When AsNbV2 (Cmcm) is calculated with PET-MAD-S 1.6 (machine-learned potential), the bulk modulus is 182 GPa.

When CrF6Ga (R-3) (on the lattice of CrAlF6) is calculated with LDA+U, the magnetic moment is 0.38 μB/atom.

When CsKIn2F6 (R3) (+2.4% biaxial strain in the (10-10) plane) is calculated with PBEsol (remark: doubtful), the hole mass (harmonic mean over directions) is 1.589 m_e.

We ran r2SCAN on O6Pb2SnTi (Fm-3m) and found that its formation energy is -2.08 eV/atom.

We ran LAK on CaO6PRaSc (F-43m) (on the lattice of RaCaScSbO6) (remark: doubtful) and found that its hole mass (harmonic mean over directions) is 1.631 m_e.

When CMo2 (I4/mcm) is calculated with rev-vdW-DF2, the theoretical band gap is 0.00 eV. Experiment gives MoC0.5 (alloy, β, hexagonal, P63/mmc) a band gap of 0 eV (a metal, no gap).

When K2LaN4Re (I-4) is calculated with HSEsol, the theoretical band gap is 2.85 eV.

When As2Cd (I4_122) (-1% biaxial strain in the (110) plane) is calculated with r2SCAN, the onset of strong absorption (10 per μm) is 1.903 eV, the reflectance at 589 nm is 43.55 %, the refractive index at 589 nm is 4.732, the extinction coefficient at 589 nm is 0.823, the refractive index at 193 nm is 1.289 and the extinction coefficient at 193 nm is 2.255.

We ran HSE06 on Br4GeRb2 (I4/mmm) and found that its volume is 37.5 Å³/atom.

When Ga4Pd3Pt (R3) is calculated with LDA, the density of states within about 0.2 eV of the Fermi level is 0.246 states/eV per atom.

We ran PET-MAD-S 1.6 (machine-learned potential) on O3W (R-3c) and found that its shear modulus (Hill average) is 57.52 GPa, its Young's modulus (Hill average) is 125.2 GPa, its elastic constant C11 is 140.6 GPa, its elastic constant C12 is -54.94 GPa, its elastic constant C13 is 36.05 GPa and its elastic constant C33 is 212.9 GPa.

When ordered ScInSe1.5Te1.5 (Pm) (at 4 GPa) is calculated with r2SCAN, the density is 6.338 g/cm³, the mean distance to the nearest neighbour is 2.772 Å and the mean distance from the In site to its 6 nearest neighbours is 3.121 Å.

We ran r2SCAN+D3(BJ) on ordered InOCl0.5Br0.5 (Pmm2) and found that its theoretical band gap is 2.76 eV.

When CrIr2Ni9 (P4/mmm) is calculated with LDA (remark: doubtful: it includes the strain energy of another functional's geometry), the formation energy is 0.08 eV/atom.

We ran MACE-MPA-0 (machine-learned potential) on SbAl4PAs4 (Imm2) and found that its volume is 24.3 Å³/atom.

We ran HSE12s on Ag2AuSn4 (C2/m) (+3% biaxial strain in the (001) plane, other dimensions held) and found that its theoretical band gap is 0.00 eV.

We ran BEEF-vdW on BNi2Pd4Ti2 (I4/mmm) and found that its density of states within about 0.2 eV of the Fermi level is 1.450 states/eV per atom, its spin polarisation near the Fermi level is 61.32 % and its largest spin moment on one atom is 0.777 μB.

When ordered Cs2AuP0.5Sb0.5 (Amm2) is calculated with HSE06, the volume is 39.5 Å³/atom.

We ran HSE06 on YGa (Cmcm) and found that its density of states within about 0.2 eV of the Fermi level is 0.624 states/eV per atom and its mean Fermi velocity is 3.396 10⁵ m/s.

When ilmenite NiO3Ti (at 4 GPa) is calculated with HSE06, the theoretical band gap is 4.03 eV.

When β-O2Pb (P4_2/mnm) (+2% biaxial strain in the (001) plane) is calculated with r2SCAN, the strain normal to the (001) plane is -1.619 %.

We ran LDA on C8H26Al2N4 (P-1) (+1% biaxial strain in the (001) plane) and found that its theoretical band gap is 3.42 eV.

We ran evGW@r2SCAN on C2H4N2S2 (P2_1/c) (at 1 GPa) and found that its theoretical smallest direct gap is 4.611 eV.

When Ru6PtNi2 (P-3m1) (at 6 GPa) is calculated with PBEsol, the volume is 12.8 Å³/atom.

We ran DD-RSH-CAM+SOC on CH6N3O4Re (P-1) (at 2 GPa) and found that its theoretical band gap is 6.47 eV.

We ran HSE06+BSE on β-OPb (Pbcm) and found that its refractive index at 589 nm with excitons is 2.839. In experiments on OPb (Pbcm), the refractive index is 2.51 (massicot, at 589 nm).

When HfS2Se2Sn (Cm) is calculated with r2SCAN+rVV10, the formation energy is -1.06 eV/atom.

We ran r2SCAN+rVV10 on C10HgMn2O10 (P-1) (at 1.5 GPa) and found that its longest distance from O to its first shell of neighbours is 1.148 Å and its change in volume is -7.787 %.

When alpha-Bi2Te3 (+1.6% uniaxial strain along [0001]) is calculated with HISS, the theoretical smallest direct gap is 1.074 eV and the hole mass (harmonic mean over directions) is 0.211 m_e. Measurements on unstrained Bi2Te3 (R-3m) find a smallest direct gap of 0.18 eV and a hole mass of 0.21 m_e (300 K).

When AsAuCa (P-6m2) (+2.4% uniaxial strain along [1-100], other dimensions held) is calculated with r2SCAN, the density of states within about 0.2 eV of the Fermi level is 0.220 states/eV per atom, the mean Fermi velocity is 4.096 10⁵ m/s, the energy relative to the unstrained cell is 5.545 meV/atom and the uniaxial stress, positive in tension is 3.191 GPa.

We ran PET-OMat-S (machine-learned potential) on As2CaPd2Y (P-3m1) and found that its formation energy is -1.08 eV/atom.

We ran LDA on Co2GaGe (Fm-3m) (+2.25% uniaxial strain along [111]) and found that its density of states within about 0.2 eV of the Fermi level is 0.665 states/eV per atom, its mean Fermi velocity is 3.028 10⁵ m/s, its spin polarisation near the Fermi level is -1.08 % and its largest spin moment on one atom is 0.438 μB.